{"formula": "V9Se8", "sg": "P1", "case": "Cl_Se center (site 2 of 8), sublattice concentration 1/16", "xc": "r²SCAN", "N(E) within ~0.4 eV of E_F [states/eV per atom]": 0.588}